According to DFT-PBEsol, NiSi$_{3}$P$_{4}$ (I-42m, No. 121) (+0.75% biaxial strain in the (110) plane) has a strain along the (110) plane normal of -0.476 %.
According to DFT-r2SCAN, Ga$_{4}$N$_{2}$PAs (I-42m, No. 121) (+3% biaxial strain in the (110) plane) has a strain along the (110) plane normal of -1.462 %.
At the DFT-r2SCAN level, LaIrSi$_{3}$ (I4mm, No. 107) (-2.25% biaxial strain in the (110) plane) shows a strain along the (110) plane normal of 1.972 %.
According to DFT-PBEsol, Ba$_{2}$TiSnO$_{6}$ (P4/mmm, No. 123) (+3% biaxial strain in the (110) plane) has a strain along the (110) plane normal of -1.812 %.
According to DFT-PBEsol, In$_{2}$GaAl$_{3}$P$_{6}$ (P-4m2, No. 115) (-3% biaxial strain in the (110) plane) has a strain along the (110) plane normal of 3.030 %.
According to DFT-PBEsol, La$_{3}$FeAl$_{2}$O$_{9}$ (P4/mmm, No. 123) (+2% biaxial strain in the (110) plane) has a strain along the (110) plane normal of -1.210 %.
At the DFT-PBE level, ordered SrHf$_{0.5}$Zr$_{0.5}$O$_{3}$ (I4/m, No. 87) (-1% biaxial strain in the (110) plane) shows a strain along the (110) plane normal of 0.568 %.
According to DFT-PBEsol, K$_{2}$HgO$_{2}$ (I4/mmm, No. 139) (-1% biaxial strain in the (110) plane) has a strain along the (110) plane normal of 0.618 %.
At the DFT (LDA) level, Ca$_{4}$P$_{2}$O (I4/mmm, No. 139) (+1.5% biaxial strain in the (110) plane) shows a strain along the (110) plane normal of -0.901 %.
At the DFT-r2SCAN level, KIn2CP (P4mm) (-2.25% biaxial strain in the (110) plane) shows a strain along the (110) plane normal of 0.780 %.
According to DFT-PBEsol, TiTaRu$_{2}$ (P4/mmm, No. 123) (+1% biaxial strain in the (110) plane) has a strain along the (110) plane normal of -1.048 %.
According to DFT-r2SCAN, ThAu$_{2}$Al$_{2}$ (P4/nmm, No. 129) (-0.75% biaxial strain in the (110) plane) has a strain along the (110) plane normal of 0.753 %.